At the DD-PBE0 on HSE06 geometries level, Cu on Ga's site in zinc-blende GaP (space group F-43m) (charge 0, spin 1, about C3v symmetry, nucleus: P with 4 Ga at 2.36 to 2.38 Å, 5.92 Å from the atom with the most spin, mean of 6 alike) (remark: sensitive to the k-mesh; the isotropic part lacks core polarization) shows an isotropic ³¹P hyperfine coupling a of 9.67 MHz and an axial ³¹P hyperfine coupling b (A∥ = a + 2b) of 7.80 MHz.